orthorhombic Sc2CoSi [Amm2, #38] by r2SCAN meta-GGA -> ⟨μ_spin(Co)⟩ including induced moments 0.65 μB
monoclinic MnIrO6 [C2, #5] by r2SCAN meta-GGA -> ⟨μ_spin(Mn)⟩ including induced moments 2.37 μB, ⟨μ_spin(Ir)⟩ including induced moments 0.81 μB
Sc3FeAu2 [P4/mmm] by r2SCAN meta-GGA -> ⟨μ_spin(Fe)⟩ including induced moments 1.18 μB
cubic ZrCo4Al [F-43m, #216] by r2SCAN meta-GGA -> ⟨μ_spin(Co)⟩ including induced moments 1.33 μB
rhombohedral Sc4Co2IrCu [R-3m, #166] by r2SCAN meta-GGA -> ⟨μ_spin(Co)⟩ including induced moments 0.82 μB
tetragonal Ti3VCo2 [P4/mmm, #123] by r2SCAN meta-GGA -> ⟨μ_spin(V)⟩ including induced moments 1.7 μB, ⟨μ_spin(Co)⟩ including induced moments 1.15 μB
cubic La12Co6Ni [Im-3, #204] by r2SCAN meta-GGA -> ⟨μ_spin(Co)⟩ including induced moments 0.60 μB
tetragonal Mn(BH4)2 (manganese borohydride) [I41/acd, #142] by r2SCAN meta-GGA -> ⟨μ_spin(Mn)⟩ including induced moments 4.96 μB
tetragonal Hf3MnFe2 [P4/mmm, #123] by r2SCAN meta-GGA -> ⟨μ_spin(Mn)⟩ including induced moments 1.81 μB, ⟨μ_spin(Fe)⟩ including induced moments 1.14 μB
orthorhombic MnCr2VO8 [Cmmm, #65] by r2SCAN meta-GGA -> ⟨μ_spin(Mn)⟩ including induced moments 2.78 μB, ⟨μ_spin(Cr)⟩ including induced moments 2.33 μB, ⟨μ_spin(V)⟩ including induced moments 0.33 μB
orthorhombic CuNi3O6 [Cmmm, #65] by r2SCAN meta-GGA -> ⟨μ_spin(Cu)⟩ including induced moments 1.06 μB
orthorhombic Sr2ZnRuO5 [Cmc21, #36] by r2SCAN meta-GGA -> ⟨μ_spin(Ru)⟩ including induced moments 2 μB
VNi9Ga2 [P4/mmm] by r2SCAN meta-GGA -> ⟨μ_spin(V)⟩ including induced moments 0.15 μB
EuCu2Sn2 [C2/m] by r2SCAN+U -> ⟨μ_spin(Eu)⟩ including induced moments 7.14 μB
tetragonal CrCoRu2 [P4/mmm, #123] by r2SCAN meta-GGA -> ⟨μ_spin(Cr)⟩ including induced moments 2.53 μB, ⟨μ_spin(Co)⟩ including induced moments 1.51 μB
orthorhombic Zr3Co2Zn9 [Immm, #71] by r2SCAN meta-GGA -> ⟨μ_spin(Co)⟩ including induced moments 1.07 μB
rhombohedral Sr3Ni2Rh7 [R-3m, #166] by r2SCAN meta-GGA -> ⟨μ_spin(Ni)⟩ including induced moments 1.23 μB
orthorhombic VMo3Cr4 [Pmmm, #47] by r2SCAN meta-GGA -> ⟨μ_spin(V)⟩ including induced moments 0.85 μB
VFeCoZn [F-43m] by r2SCAN meta-GGA -> ⟨μ_spin(Fe)⟩ including induced moments 2.14 μB, ⟨μ_spin(Co)⟩ including induced moments 0.95 μB
rhombohedral SrNi2Cu [R-3m, #166] by r2SCAN meta-GGA -> ⟨μ_spin(Ni)⟩ including induced moments 0.20 μB
orthorhombic EuPtCd [Pnma, #62] by r2SCAN+U -> ⟨μ_spin(Eu)⟩ including induced moments 7.11 μB
tetragonal Nb4FeNi [P4/mcc, #124] by r2SCAN meta-GGA -> ⟨μ_spin(Fe)⟩ including induced moments 0.95 μB
hexagonal VCrIr6 [P-6m2, #187] by r2SCAN meta-GGA -> ⟨μ_spin(Cr)⟩ including induced moments 1.06 μB
rhombohedral Zr2Co3Zn [R-3m, #166] by r2SCAN meta-GGA -> ⟨μ_spin(Co)⟩ including induced moments 1.23 μB
orthorhombic Hf3FeN [Cmcm, #63] by r2SCAN meta-GGA -> ⟨μ_spin(Fe)⟩ including induced moments 0.90 μB
tetragonal Ti2CrCo [P4/mmm, #123] by r2SCAN meta-GGA -> ⟨μ_spin(Cr)⟩ including induced moments 1.08 μB, ⟨μ_spin(Co)⟩ including induced moments 1 μB
monoclinic RhTiRuSe4 [Cm, #8] by r2SCAN meta-GGA -> ⟨μ_spin(Ti)⟩ including induced moments 0.34 μB
orthorhombic HfVGa [Imma, #74] by r2SCAN meta-GGA -> ⟨μ_spin(V)⟩ including induced moments 1.36 μB
Ti5VMn4 [P4/mmm] by r2SCAN meta-GGA -> ⟨μ_spin(V)⟩ including induced moments 2.62 μB
monoclinic CuSeF [C2/m, #12] by r2SCAN meta-GGA -> ⟨μ_spin(Cu)⟩ including induced moments 0.34 μB
orthorhombic Zr6MnFe5 [Immm, #71] by r2SCAN meta-GGA -> ⟨μ_spin(Mn)⟩ including induced moments 2.89 μB
tetragonal Sr2CuRuO6 [I4/m, #87] by r2SCAN meta-GGA -> ⟨μ_spin(Ru)⟩ including induced moments 2.05 μB